Calculations on Sr2ZnTeO6 [I4/m] with DFT (r2SCAN) yield a formation energy per atom of -2.23 eV/atom.

Calculations on Zr15WO32 [P1] with DFT (r2SCAN) yield a shear modulus of elasticity of 112 GPa and a Young's modulus of 289 GPa.